DFT-LDA run on NbTiN2 (P-6m2, No. 187) finished: near-Fermi-level density of states (DOS, window half-width ≈ 0.4 eV) = 0.449 states/eV per atom
r2SCAN meta-GGA run on Al5GaAs6 (Pmm2, No. 25), germanium incorporated on the arsenic sublattice (site 3 of 4), substitution level 1/24 finished: length of lattice vector a = 4.005 Å, unit cell dimension b = 12.03 Å, c-axis length = 5.708 Å, average of the 4 shortest interatomic distances from the doping site = 2.440 Å, ΔV_atom/V_atom = 0.192 %
MACE-MPA-0+D3(BJ) (machine-learned potential) run on ZnMg5O6 (P31m, No. 157) finished: ΔHf = -2.64 eV atom⁻¹
DFT (PBE) run on Ni (Fm-3m, No. 225), substitutional aluminum atom, substitution level 1/27 finished: length of lattice vector a = 3.525 Å, average of the 12 shortest interatomic distances from the doping site = 2.497 Å, ΔV_atom/V_atom = 0.532 %
DFT-LDA run on MgGeN2 (R3m), O substituting for N (next to 3 Ge and 1 Mg), 1 in 14 finished: calculated energy gap between occupied and unoccupied states = 0.000 eV
LAK run on Pt2KSe3 (R-3m, No. 166) finished: volume per atom = 26.4 Å3/atom
HSEsol run on SnSiO4 (100) surface (C2, No. 5), d_slab = 5.0 Å (remark: doubtful: the k-points may have missed a band edge, or a crossing of bands) finished: electron affinity = 7.26 eV
SevenNet-0 (machine-learned potential) run on PtRuRe2Si2 (Pmn2_1, No. 31) finished: shear modulus (VRH average) = 14.73 GPa, Young's modulus (Voigt–Reuss–Hill average) = 42.51 GPa
DFT (PBE) run on ZnO, (10-10) film, about 14 Å thick, with Ni for the outermost Zn finished: mean NN distance = 1.948 Å, separation of the outermost nuclei along the surface normal = 12.12 Å, distance from a substituent to the closest unsubstituted atom of the slab = 1.820 Å
DFT (PBEsol) run on NbTaAl2N4O2 (P1, No. 1), carbon incorporated on the nitrogen sublattice (site 2 of 4), doped with 6.25% carbon finished: cell spin magnetic moment = 1 Bohr magnetons, largest atomic spin magnetic moment = 0.727 Bohr magnetons
PBE+D3(BJ) run on MgZnBr4 (P2/m) (remark: without LO-TO splitting) finished: highest-frequency Γ mode without LO–TO splitting = 284 cm^-1
DFT-LDA run on SnVSe4 (P2/m, No. 10), atomically thin sheet, layer count 1 finished: workfunction = 5.73 eV
DFT (PBEsol) run on Al4CdZnO8 (Amm2, No. 38) (remark: doubtful) finished: harmonic mean of the directional hole effective masses = 1.868 m0
HSE06 hybrid DFT run on In2AsSb (11-20) surface (P3m1, No. 156), d_slab = 9.0 Å finished: electron affinity = 3.83 eV
DFT (PBEsol) run on Y4SbAsS3 (P-6m2, No. 187) finished: volumetric mass density = 4.737 g/cm3, mean NN distance = 2.756 Å, length of lattice vector a = 8.211 Å, c-axis length = 3.894 Å, average distance d_avg from As to the 6 nearest atoms = 3.038 Å, average distance d_avg from Sb to the 6 nearest atoms = 3.097 Å
PBE+D3 run on gamma-GaSe, atomically thin sheet, number of layers: 2 finished: electron affinity = 3.88 eV [measured: GaSe (phase not stated): electron affinity = 3.35 eV]